DFT results

Pd7Tl (I4/mmm, tetragonal)
functional: HSE06
lowest zone-centre optic mode frequency (negative when imaginary): 77.71 cm^-1

AgSn2 (Fm-3m, cubic)
functional: HSEsol
lowest zone-centre optic mode frequency (negative when imaginary): 94.45 cm^-1

CdSnP2 chalcopyrite, +4.5% shear deformation between [110] and [001]
functional: LDA
lowest zone-centre optic mode frequency (negative when imaginary): 56.51 cm^-1

BaZnAg3 (I4mm, tetragonal)
functional: r2SCAN
lowest zone-centre optic mode frequency (negative when imaginary): 29.53 cm^-1